[r2SCAN] In-Ga-Zn oxide (amorphous, 1:1:4 metal atomic ratio), O atom (bonded to 1 In and 3 Zn; 2.87 Å from the defect) at interstitial H (charge -1; as a hydroxyl; nearest metals Zn at 2.5 Å, Zn at 2.7 Å, Zn at 2.8 Å, Zn at 2.8 Å and Ga at 3.0 Å) (remark: such values missed their lab check; a learned potential made the glass; metals trap two of the electrons, and in HSE06 such forms are almost never as stable as charge +1): C_Q(¹⁷O) = -2.00 MHz, asymmetry parameter of the nuclear quadrupole interaction = 0.47